Calculated properties

- ordered In₀.₇₅Ga₀.₂₅Te, free-standing 2D crystal, -1.5% uniaxial strain along the shortest lattice vector: PET-OMAD-S (machine-learned potential) energy relative to the unstrained cell 1.168 meV/atom, uniaxial stress, positive in tension -0.645 N/m
- La2 Lu1 Ni9 [R-3m]: r2SCAN energy of formation -0.30 eV per atom